melt-quenched amorphous InGaZnO$_4$ (quench rate 270 K/ps), O atom (bonded to 1 In and 2 Ga; 2.48 Å from the defect) at interstitial H (charge -1; as a hydroxyl; nearest metals Ga at 2.5 Å, Ga at 2.6 Å, Zn at 2.6 Å, Ga at 2.8 Å and Zn at 2.9 Å) / DFT-r2SCAN (remark: not checked against measurements; a learned potential made the glass; it may ionize in a larger cell; metals trap two of the electrons, and in HSE06 such forms are almost never as stable as charge +1; without the cell's charged background, about 0.2 eV higher per unit of positive charge; with the core hole its sign may differ) / initial-state O 1s binding-energy shift (relative to its element's mean in the defect-free film): 0.28 eV / initial-state O 1s binding-energy shift (relative to the same atom without the defect): 0.21 eV